Calculated properties

r2SCAN run on CuZnPtO₄ (copper zinc platinum oxide) (Imma) finished: closest Cu–O contact distance = 1.97 Å, closest Zn–O contact distance = 1.99 Å, closest Pt–O contact distance = 2.02 Å
r2SCAN run on BiScSbO₆ (P3̄1c) finished: principal component of the electric field gradient at the oxygen site = 10.6 ×10²¹ V/m², η of the EFG at O = 0.71, magnitude of C_Q(O) = 6.55 MHz, frequency of the uppermost O NQR line = 1.82 MHz
r2SCAN run on Ir-Au-Zn compound Ir₂AuZn₈ (Cmmm) finished: ε_1 at 633 nm = -8.0, imaginary permittivity ε″ at 633 nm = 17
r2SCAN+rVV10 run on C7H17Cl2F3N2O4Pt (P-1) finished: average Bader volume of N = 9.5 Å3, average Bader volume of H = 5.0 Å3, average Bader volume of Pt = 13.3 Å3, average Bader volume of C = 7.0 Å3, average Bader volume of O = 15.1 Å3, average Bader volume of Cl = 30.8 Å3
r2SCAN run on CaPt2GeSi (P4/nmm) finished: V/N = 18.1 Å³/atom
r2SCAN run on Ta-Ga compound Ta₆Ga₅ (P6₃/mmc) finished: R(450 nm) = 47 %, R(550 nm) = 51 %, R(633 nm) = 53 %, R(650 nm) = 53 %
r2SCAN run on Sc2NiIrIn4 (Amm2) finished: mean net atomic charge of Sc from Bader analysis = 1.56 e, mean net atomic charge of Ni from Bader analysis = -0.99 e, mean net atomic charge of Ir from Bader analysis = -1.80 e, mean net atomic charge of In from Bader analysis = -0.08 e
r2SCAN run on Sr2Mn3Bi2O2 (I4/mmm) finished: logarithmic volume derivative of the magnetic moment = 0.31, B = 52.8 GPa
r2SCAN run on Ag₂PdPt₃S₈ (silver palladium platinum sulfide) (P2/m) finished: elastic constant C44 = 27.9 GPa, elastic constant C55 = 18.1 GPa, elastic constant C66 = 31.5 GPa, elastic constant C15 = -0.3 GPa, elastic constant C25 = -3.6 GPa, elastic constant C35 = 1.0 GPa
HSE06 run on K₂Zn₅As₄ (potassium zinc arsenide) (Cmcm) finished: calculated minimum vertical gap between the valence and conduction bands = 1.40 eV, calculated band gap with SOC = 1.02 eV
r2SCAN run on Ba-Rh-Pt-Sn compound Ba₂Rh₃PtSn₄ (P4̄m2) finished: unscreened free-carrier plasma energy ħω_p = 3.85 eV, lowest of the three principal unscreened plasma energies = 1.90 eV, lowest bulk plasmon energy = 11.36 eV, plasmonic FOM (−Re ε/Im ε) at 633 nm = 0.47, solar absorptance at zero transmittance = 39 %, visible light transmittance of a 10 nm film = 40 %
r2SCAN run on ordered Mg₀.₅Cd₀.₅S (C2/m) finished: closest Mg–S contact distance = 2.63 Å, closest Cd–S contact distance = 2.69 Å